{"compound": "Si0.5Ge0.5(100) with OH and H coadsorbed at the Si and Ge sites, respectively, of every dimer, on alternate sides of the row", "system": "surface Si atom (bonded to Si and 2 Ge, and to Si of the adsorbate; 1.6 Å below the adsorbate-free surface's top heavy atom) beside reacted Si2H6 (split into SiH3 (on Si) and H4OSi (with OH from the slab, with no bond to the surface)), adsorbed at a surface density of 0.82 × 10¹⁴ per cm²", "method": "PBEsol ΔSCF on r²SCAN+rVV10 geometries", "remark": "its lab check passed, but had no case like this; one random arrangement of the alloy; other products may be lower", "binding energy Eb of the silicon 2p3/2 level with respect to the vacuum level of the surface without adsorbates (calibrated to one measured line) [eV]": 103.80, "Si 2p3/2 BE shift from the substrate signal [eV]": 0.04}
{"compound": "pristine AlN(10-10)", "system": "C atom (in C2H5; bonded to 2 H and C, and to Al of the surface) of reacted GaEt3 (split into C4H10Ga (on Al and N) and C2H5 (on Al)), adsorbed at a surface density of 1.08 × 10¹⁴ per cm²", "method": "r²SCAN ΔSCF on r²SCAN+rVV10 geometries", "remark": "its lab check passed, but had no case like this; other products may be lower", "binding energy Eb of the carbon 1s level with respect to the vacuum level of the surface without adsorbates (calibrated to one measured line) [eV]": 287.71}